Computed values

Crystal & Theory & Remark & Result \\
\hline
Re adatom on a free-standing 1H-WSe₂ monolayer with a V_Se2 column vacancy (top and bottom Se of the same column missing) & HSE06+rVV10 on r2SCAN+rVV10 geometries & the same calculation in r2SCAN+rVV10 missed its lab check & energy of the lowest-energy site referenced to the adatom on the pristine sheet -3.83 eV; energy of the penetration transition state referenced to the adatom on the pristine sheet -2.53 eV \\
single Re atom on unsupported graphene with a six-carbon pore, one hexagon in size, whose 6 pore-edge atoms are substituted by N & HSE06+rVV10 on r2SCAN+rVV10 geometries & the same calculation in r2SCAN+rVV10 missed its lab check & energy of the lowest-energy site referenced to the adatom on the pristine sheet -3.91 eV \\
one Re atom on free-standing monolayer h-BN with a 21.8° tilt boundary of pentagons and heptagons, with B-B bonds & rev-vdW-DF2 on r2SCAN+rVV10 geometries & the same calculation in r2SCAN+rVV10 missed its lab check & energy of the lowest-energy site referenced to the adatom on the pristine sheet -1.22 eV; energy of the penetration transition state referenced to the adatom on the pristine sheet 0.46 eV \\
one Re atom on free-standing monolayer 1H-TaS2 with two S vacancies, one in each face and as close as they can be & r2SCAN+rVV10 on rev-vdW-DF2 geometries & this method missed its lab check; noisy, as this method makes the sheet falsely magnetic & energy of the lowest-energy site referenced to the adatom on the pristine sheet -1.21 eV; energy of the penetration transition state referenced to the adatom on the pristine sheet 1.25 eV \\
one rhenium atom on free-standing monolayer 1H-MoS₂ with one molybdenum vacancy & HSE06+rVV10 on r2SCAN+rVV10 geometries & the same calculation in r2SCAN+rVV10 missed its lab check & energy of the lowest-energy site referenced to the adatom on the pristine sheet -12.65 eV \\
one rhenium atom on free-standing monolayer 1H-WS₂ with one tungsten vacancy & rev-vdW-DF2 on r2SCAN+rVV10 geometries & the same calculation in r2SCAN+rVV10 missed its lab check & energy of the lowest-energy site referenced to the adatom on the pristine sheet -11.30 eV \\